Simulation summary

When WMoCuAl9 (P312) is calculated with MS0, the theoretical band gap is 0.00 eV. When InCu₂Sb (Pmmm) is calculated with DFT-HSE06 (remark: doubtful: it includes the strain energy of another functional's geometry), the energy of formation is 0.17 eV/atom. We ran SOGGA on V3ReW2P6 (P-31m) and found that its volume is 13.3 Å³/atom. When Lu₂PbBr₂ (R3̄m) (on the lattice of Lu2PbCl2) is calculated with r2SCAN+D3(BJ), the mean distance to the nearest neighbour is 2.885 Å and the mean distance from the Br site to its 3 nearest neighbours is 2.875 Å. We ran DFT-HSE06 on NaYO₂ (P6₃/mmc) (-1% uniaxial strain along [11-20]) and found that its theoretical band gap is 5.56 eV. We ran DFT-HSE06 on LiBC₄P₄ (P4̄3m) and found that its mean electron mass is 6.07 m_e. When RbLiMg₃O₄ (Cm) (on the lattice of RbLiCd3O4) is calculated with DFT (LDA), the theoretical smallest direct gap is 2.556 eV. When YHfCu4 (P4/mmm) is calculated with DFT-PBEsol, the phonon-limited resistivity at 300 K is 25.8 μΩ cm. When VNb (Cmmm) is calculated with DFT-r2SCAN, the theoretical band gap is 0.00 eV. When 1T-VS2 (P-3m1) (-1.2% uniaxial strain along [11-20]) is calculated with r2SCAN+D3(BJ), the volume is 17.2 Å³/atom. We ran DFT-HSE06 on AgZnSbO₄ (I4̄) (on the lattice of AgZnAsO4) and found that its theoretical band gap is 1.70 eV. We ran DFT-r2SCAN on Li5Se (P-62m) (on the lattice of Ag5Se) and found that its resistivity times mean free path, ρλ (along c) is 22.15 10⁻¹⁶ Ω m². We ran DFT-PBEsol on Ba4Li3AgAs4 (Imm2) and found that its energy of formation is -0.96 eV/atom. We ran PBEsol+D3(BJ) on Zn₄S₂SeTe (P4̄m2) (remark: doubtful: it includes the strain energy of another functional's geometry) and found that its energy of formation is -0.62 eV/atom. We ran DFT-HSE06 on GaAlIn2SbAs3 (Pmm2) and found that its transverse speed of sound in a polycrystal is 2.567 km/s and its elastic Debye temperature is 283.1 K. When Sr₂PtO₄ (Cmmm) is calculated with MACE-MPA-0 (machine-learned potential), the shear modulus (Hill average) is 37.06 GPa, the Young's modulus (Hill average) is 96.85 GPa, the Poisson's ratio (Hill average) is 0.307, the longitudinal speed of sound in a polycrystal is 4.685 km/s, the transverse speed of sound in a polycrystal is 2.474 km/s and the elastic Debye temperature is 320.1 K.